{"formula": "TiNi6Al", "sg": "P4/mmm", "xc": "r2SCAN", "heat of formation [eV/atom]": -0.45}
{"formula": "VS₂Cl₂", "sg": "C2/m, monoclinic", "xc": "PBE", "heat of formation [eV/atom]": -0.85}